We ran HSE06 on Er<sub>2</sub>CuGe<sub>4</sub>O<sub>12</sub> in P-1 (remark: 4f levels left out) and found that its theoretical energy gap is 4.30 eV.
We ran r2SCAN on PaU2S6 in Immm and found that its magnetic polarization J is 0.28 T and its spin polarization at the Fermi level is 100 %.
When DyCrTeO6 in P-31c is calculated with r²SCAN+U, the effective mass of electrons is 0.93 m_e.
We ran r²SCAN+U on K<sub>3</sub>CeAc<sub>2</sub>O<sub>6</sub> in C2/m and found that its avg. Bader vol. (K) is 20.4 Å³, its avg. Bader vol. (Ce) is 18.8 Å³, its avg. Bader vol. (Ac) is 22.8 Å³ and its avg. Bader vol. (O) is 17.9 Å³.